| Compound | Space group | Theory | Maximum thickness-extensional electromechanical coupling k_t² [%] | Maximum longitudinal piezoelectric coefficient d<sub>33</sub> [pC/N] | Maximum longitudinal piezoelectric constant e<sub>33</sub> [C/m2] | Maximum e<sub>31</sub>,f [C/m2] | Largest g<sub>33</sub> over all crystal orientations [mV m/N] | (e<sub>31</sub>,f²/ε)_max [GPa] |
|---|---|---|---|---|---|---|---|---|
| Mg<sub>2</sub>N<sub>3</sub>Ta | Cmc2<sub>1</sub> | r2SCAN | 15.4 | 24.5 | 1.56 | 1.74 | 174.5 | 27.5 |